DFT results

PBEsol on HSE06 geometries gives Mn on Ga's site next to a vacancy of N in wurtzite GaN (P63mc) (charge +2, spin 3/2, about Cs symmetry, nucleus: Ga with 4 N at 1.94 to 1.98 Å, 3.27 Å from the atom with the most spin) (remark: may be spin-contaminated; the isotropic part lacks core polarization) an isotropic ⁶⁹Ga hyperfine coupling a of 27.6 MHz and an axial ⁶⁹Ga hyperfine coupling b (A∥ = a + 2b) of 1.77 MHz.